Calculations on MgGeSe3 (R-3) with SevenNet-0 (machine-learned potential) yield an enthalpy of formation of -0.51 eV atom⁻¹.